First-principles data

Y(OH)2 + OH⁺ product channel in the gas-phase dissociation of Y(OH)3⁺
functional: ωB97M-V//ωB97X-D3(BJ)
remark: not checked against measurements
dissociation energy D_0: 8.63 eV

gas-phase dissociation AlPhCl⁻ → AlPh + Cl⁻
functional: ωB97M-V//ωB97X-D3(BJ)
remark: not checked against measurements
dissociation energy D_0: 1.77 eV

gas-phase dissociation MoO2(NMe2)⁺ → MoO(NMe2) + O⁺
functional: ωB97M-V//ωB97X-D3(BJ)
remark: not checked against measurements
dissociation energy D_0: 12.21 eV

gas-phase elimination of atomic fluorine from TaF(NH2)⁺ yielding Ta(NH2)⁺
functional: ωB97M-V//ωB97X-D3(BJ)
remark: not checked against measurements; a ground state's spin is unsure
dissociation energy D_0: 6.23 eV

gas-phase dissociation WO2(NEtMe)2⁻ → WO(NEtMe)2 + O⁻
functional: ωB97M-V//ωB97X-D3(BJ)
remark: not checked against measurements
dissociation energy D_0: 6.19 eV

gas-phase dissociation CuCl(vtms)⁺ (rearranged) → Cu(vtms)⁺ (rearranged) + Cl, vtms: vinyltrimethylsilane
functional: ωB97M-V//ωB97X-D3(BJ)
remark: not checked against measurements; the double hybrid and the other functionals disagree
dissociation energy D_0: 1.71 eV

gas-phase dissociation PhPO3H2⁺ → C6H6O2P (SMILES O=[P](O)c1ccccc1) + OH⁺, parent molecule: phenylphosphonic acid
functional: ωB97M-V//ωB97X-D3(BJ)
remark: not checked against measurements
dissociation energy D_0: 8.84 eV

the gas-phase dissociation Co(NH2)(chd)⁺ → Co(NH2) + chd⁺, chd: 1,3-cyclohexadiene
functional: ωB97M-V//ωB97X-D3(BJ)
remark: not checked against measurements; a ground state's spin is unsure; spin-contaminated
dissociation energy D_0: 3.19 eV